CuVO3 (Cm), (010) surface, 6.3 Å film by DFT (PBEsol) → mean nearest-neighbour (NN) spacing 1.716 Å, geometric slab thickness excluding atomic radii 5.292 Å, shortest nearest-neighbor distance 1.650 Å
SrTiN2 (1 0 0) surface (P4/nmm), 17.3 Å film by HSE06 hybrid DFT → mean nearest-neighbour (NN) spacing 2.052 Å, geometric slab thickness excluding atomic radii 15.55 Å, shortest nearest-neighbor distance 1.764 Å
CaNiIn2, (001) surface slab, about 8 Å thick, with Al for the outermost In by DFT (PBEsol) → mean nearest-neighbour (NN) spacing 2.551 Å, geometric thickness (center to center of the outermost atoms) 5.965 Å, distance from a substituted site to the nearest host atom in the film 2.415 Å
V4Cr3 (Cm), (010) surface, 4.3 Å film by r2SCAN meta-GGA → mean nearest-neighbour (NN) spacing 2.266 Å, geometric slab thickness excluding atomic radii 2.804 Å, shortest nearest-neighbor distance 2.028 Å
ScAuAg (P4/nmm), (100) surface, 8.8 Å film by r2SCAN meta-GGA → mean nearest-neighbour (NN) spacing 2.780 Å, geometric slab thickness excluding atomic radii 7.080 Å, shortest nearest-neighbor distance 2.727 Å
MgScPt, (001) surface slab, about 8 Å thick (on the ordered crystal's own axes), with Ti for the outermost Sc by DFT (PBEsol) → mean nearest-neighbour (NN) spacing 2.578 Å, geometric thickness (center to center of the outermost atoms) 6.100 Å, distance from a substituted site to the nearest host atom in the film 2.473 Å
B3NPAs (0 1 0) surface (Cm), 8.9 Å film by r2SCAN meta-GGA → mean nearest-neighbour (NN) spacing 1.710 Å, geometric slab thickness excluding atomic radii 7.990 Å, shortest nearest-neighbor distance 1.434 Å
Y3ScIn4 (1 1 0) surface (P4/mmm), 12.9 Å film by r2SCAN meta-GGA → mean nearest-neighbour (NN) spacing 3.176 Å, geometric slab thickness excluding atomic radii 10.66 Å, shortest nearest-neighbor distance 3.047 Å
CoPTe (0 1 0) surface (P21/c), 8.7 Å film by r2SCAN meta-GGA → mean nearest-neighbour (NN) spacing 2.264 Å, geometric slab thickness excluding atomic radii 7.577 Å, shortest nearest-neighbor distance 2.091 Å
Ni3Al (trinickel aluminide) (Pmmn), (0 0 1) slab, 4.3 Å film by r2SCAN meta-GGA → mean nearest-neighbour (NN) spacing 2.381 Å, geometric slab thickness excluding atomic radii 2.514 Å, shortest nearest-neighbor distance 2.364 Å
Pd6Ge2S (10-10) surface (P-62m), 6.0 Å film by r2SCAN meta-GGA → mean nearest-neighbour (NN) spacing 2.490 Å, geometric slab thickness excluding atomic radii 4.469 Å, shortest nearest-neighbor distance 2.468 Å
IrRh2Al3 (1 0 1) surface (P4/mmm), 11.3 Å film by r2SCAN meta-GGA → mean nearest-neighbour (NN) spacing 2.506 Å, geometric slab thickness excluding atomic radii 10.12 Å, shortest nearest-neighbor distance 2.434 Å
Ti2Ga5 (1 0 0) surface (P4/mbm), 4.5 Å film by r2SCAN meta-GGA → mean nearest-neighbour (NN) spacing 2.576 Å, geometric slab thickness excluding atomic radii 3.835 Å, shortest nearest-neighbor distance 2.500 Å
Mg3Y3Ir2Au, (10-10) surface slab, about 13 Å thick (on the ordered crystal's own axes), with La for the outermost Y by DFT (PBEsol) → mean nearest-neighbour (NN) spacing 2.731 Å, geometric thickness (center to center of the outermost atoms) 11.88 Å, distance from a substituted site to the nearest host atom in the film 2.660 Å
SrScCuTe3 (1 1 0) surface (Cmcm), 8.0 Å film by HSE06 hybrid DFT → mean nearest-neighbour (NN) spacing 2.721 Å, geometric slab thickness excluding atomic radii 7.058 Å, shortest nearest-neighbor distance 2.528 Å
HfNb2Mo (1 1 0) surface (P4/mmm), 4.6 Å film by r2SCAN meta-GGA → mean nearest-neighbour (NN) spacing 2.625 Å, geometric slab thickness excluding atomic radii 2.081 Å, shortest nearest-neighbor distance 2.555 Å
MgHf2Ir3 (1 0 1) surface (P4/mmm), 12.0 Å film by r2SCAN meta-GGA → mean nearest-neighbour (NN) spacing 2.667 Å, geometric slab thickness excluding atomic radii 10.86 Å, shortest nearest-neighbor distance 2.541 Å
ScBr3 (scandium bromide) (R-3), free-standing 2D crystal, 4 layers by r2SCAN+D3(BJ) → mean nearest-neighbour (NN) spacing 2.646 Å, geometric thickness (center to center of the outermost atoms) 21.80 Å, average interlayer spacing 6.252 Å
TiNbWAl (1 1 0) surface (F-43m), 4.5 Å film by r2SCAN meta-GGA → mean nearest-neighbour (NN) spacing 2.647 Å, geometric slab thickness excluding atomic radii 2.537 Å, shortest nearest-neighbor distance 2.615 Å
Fe6PtPdNi2 (1 1 0) surface (P4mm), 7.5 Å film by r2SCAN meta-GGA → mean nearest-neighbour (NN) spacing 2.456 Å, geometric slab thickness excluding atomic radii 6.047 Å, shortest nearest-neighbor distance 2.339 Å
TaV2Si6 (0 0 1) surface (C222), 12.8 Å film by r2SCAN meta-GGA → mean nearest-neighbour (NN) spacing 2.481 Å, geometric slab thickness excluding atomic radii 10.89 Å, shortest nearest-neighbor distance 2.420 Å
Ta4Ru5Zn (1 1 0) surface (P4/mmm), 6.7 Å film by r2SCAN meta-GGA → mean nearest-neighbour (NN) spacing 2.607 Å, geometric slab thickness excluding atomic radii 4.935 Å, shortest nearest-neighbor distance 2.538 Å
ScNiC2, (100) film, about 8 Å thick, with Cu for the outermost Ni by DFT (PBEsol) → mean nearest-neighbour (NN) spacing 1.728 Å, geometric thickness (center to center of the outermost atoms) 6.817 Å, distance from a substituted site to the nearest host atom in the film 2.066 Å
BaSr3Pd (I4mm), (100) surface, 6.0 Å film by r2SCAN meta-GGA → mean nearest-neighbour (NN) spacing 2.964 Å, geometric slab thickness excluding atomic radii 3.651 Å, shortest nearest-neighbor distance 2.879 Å
SrSbO2Cl (P21/m), (110) surface, 10.5 Å film by HSE06 hybrid DFT → mean nearest-neighbour (NN) spacing 2.258 Å, geometric slab thickness excluding atomic radii 9.828 Å, shortest nearest-neighbor distance 1.912 Å
MgSn2 (1 0 0) surface (C2/m), 9.5 Å film by r2SCAN meta-GGA → mean nearest-neighbour (NN) spacing 3.034 Å, geometric slab thickness excluding atomic radii 8.936 Å, shortest nearest-neighbor distance 2.887 Å
Ca2PtAu (P21/m), (100) surface, 10.8 Å film by r2SCAN meta-GGA → mean nearest-neighbour (NN) spacing 2.904 Å, geometric slab thickness excluding atomic radii 8.373 Å, shortest nearest-neighbor distance 2.782 Å
perovskite LuGaO3 (1 0 0) surface (Pnma), 8.3 Å film by HSE06 hybrid DFT → mean nearest-neighbour (NN) spacing 1.974 Å, geometric slab thickness excluding atomic radii 7.226 Å, shortest nearest-neighbor distance 1.873 Å
RuCoPbO6 (11-20) surface (P312), 5.0 Å film by r2SCAN meta-GGA → mean nearest-neighbour (NN) spacing 1.843 Å, geometric slab thickness excluding atomic radii 6.408 Å, shortest nearest-neighbor distance 1.647 Å
TiMn2Ga3, (100) surface slab, about 8 Å thick ({110} on the underlying tetragonal axes), with Al for the outermost Ga by DFT (PBEsol) → mean nearest-neighbour (NN) spacing 2.592 Å, geometric thickness (center to center of the outermost atoms) 5.960 Å, distance from a substituted site to the nearest host atom in the film 2.610 Å
TaCoTe2 (P21/c), free-standing 2D crystal, 1 layer by r2SCAN+D3(BJ) → mean nearest-neighbour (NN) spacing 2.527 Å, geometric thickness (center to center of the outermost atoms) 4.609 Å, cell parameter a 6.284 Å, b-axis length 7.709 Å
Ni3AsS (1 1 0) surface (Pmc21), 9.5 Å film by r2SCAN meta-GGA → mean nearest-neighbour (NN) spacing 2.183 Å, geometric slab thickness excluding atomic radii 7.804 Å, shortest nearest-neighbor distance 2.100 Å